Computed values

With DFT (r2SCAN), we obtain for tetragonal CuNiS2 (space group I-42d, no. 122) a reflectance (λ = 450 nm) of 27 %, a reflectance (λ = 550 nm) of 63 %, a reflectance (λ = 633 nm) of 73 % and a reflectance (λ = 650 nm) of 74 %.

Calculations on tetragonal La2AgZn3Ge4 (space group P-4m2, no. 115) with DFT (r2SCAN) yield a reflectance (λ = 450 nm) of 58 %, a reflectance (λ = 550 nm) of 56 %, a reflectance (λ = 633 nm) of 57 % and a reflectance (λ = 650 nm) of 57 %.

With DFT (r2SCAN), we obtain for tetragonal Ca7Ni4Si13 (space group P4/m, no. 83) a reflectance (λ = 450 nm) of 51 %, a reflectance (λ = 550 nm) of 53 %, a reflectance (λ = 633 nm) of 53 % and a reflectance (λ = 650 nm) of 53 %.

Calculations on tetragonal BaRhZnGa2 (space group P4/mmm, no. 123) with DFT (r2SCAN) yield a reflectance (λ = 450 nm) of 52 %, a reflectance (λ = 550 nm) of 46 %, a reflectance (λ = 633 nm) of 46 % and a reflectance (λ = 650 nm) of 45 %.

With DFT (r2SCAN), we obtain for Sr2Pd2Si (space group Fdd2) a reflectance (λ = 450 nm) of 43 %, a reflectance (λ = 550 nm) of 52 %, a reflectance (λ = 633 nm) of 56 % and a reflectance (λ = 650 nm) of 57 %.

With DFT (r2SCAN), we obtain for Mg2Ag5In5 (space group Pmmm) a reflectance (λ = 450 nm) of 79 %, a reflectance (λ = 550 nm) of 80 %, a reflectance (λ = 633 nm) of 76 % and a reflectance (λ = 650 nm) of 76 %.

Calculations on tetragonal La6FeIn2 (space group I4/mmm, no. 139) with DFT (r2SCAN) yield a reflectance (λ = 450 nm) of 54 %, a reflectance (λ = 550 nm) of 57 %, a reflectance (λ = 633 nm) of 54 % and a reflectance (λ = 650 nm) of 55 %.

Calculations on La2IrAgGa (space group P21/m) with DFT (r2SCAN) yield a reflectance (λ = 450 nm) of 46 %, a reflectance (λ = 550 nm) of 53 %, a reflectance (λ = 633 nm) of 53 % and a reflectance (λ = 650 nm) of 54 %.